First-principles data

PbNiF8 (P-1), no spin by DFT (PBE) → formation energy -1.58 eV per atom
Pt₂CoNiO₆ (Cmmm) by r²SCAN+U → formation energy -0.94 eV per atom
Y2MgB4O10 (P21/c) by r2SCAN meta-GGA → formation energy -3.12 eV per atom
lead metagermanate (PbGeO₃) (Pm3̄m) by DFT-LDA → formation energy -1.65 eV per atom
chalcopyrite GaSb₀.₅As₀.₅ by r2SCAN meta-GGA → formation energy -0.33 eV per atom
Ni₃LuSi₂ (P6/mmm) by DFT (PBE) → formation energy -0.71 eV per atom
BaMnSi2O6 (I4/m) by r²SCAN+U → formation energy -2.96 eV per atom
CoZnS₂ (P3m1) by r2SCAN meta-GGA → formation energy -0.72 eV per atom